Simulation summary

Compound & Space group & Functional & Largest spin moment on one atom [μB] \\
\hline
CrNa₂OCl₅ & #8 & PBEsol & 0.830 \\